Simulation summary

According to r²SCAN, the Ge7Si25(001) surface (space group P1) (outermost layer Ge3Si, subsurface 4 Si) has a work function of 4.80 eV.

According to r2SCAN with HSE06 band edges, interstitial H in Sr3Co(CN)3 (space group P63/m) (remark: further charges may be stable) has a (+/-) thermodynamic transition level above the valence band edge of 1.11 eV and a (+/-) thermodynamic transition level below the conduction band edge of 0.58 eV.